DFT results

Within a collision-limit estimate on PBE0-D3(BJ), the gas-phase reaction HfBr(OMe)3 → Hf(OMe)3 + Br (remark: not checked against measurements) is found to have a log10 of an upper bound on the high-pressure rate constant in s⁻¹ (200 °C) of -31.5, a log10 of an upper bound on the high-pressure rate constant in s⁻¹ (300 °C) of -22.9 and a log10 of an upper bound on the high-pressure rate constant in s⁻¹ (400 °C) of -16.8.